KZrSe2F(010) surface in P21/m, 7.7 Å film; HLE16; EA: 4.56 eV
GaAl2P2Sb in Cm, (010) surface, 8.0 Å film; HSE; EA: 4.00 eV
Bi2S2Se, 2D form; rMS-RPBEl; EA: 5.09 eV
BaMg2Bi2 in I4/mmm, (101) surface, 8.8 Å film; HISS; EA: 3.34 eV
InAlP2 in I-42d, (110) surface, 6.0 Å film; HSE; EA: 4.55 eV
CrMnSb2O8(010) surface in Cmmm, 9.9 Å film; HSE (remark: not the ground state); EA: 5.51 eV
TaTe4I in P-1, sheet, 2 layers; TASK; EA: 4.35 eV
ordered Rb2S0.5Se0.5(11-20) surface in R-3m, 11.0 Å film; LAK; EA: 1.57 eV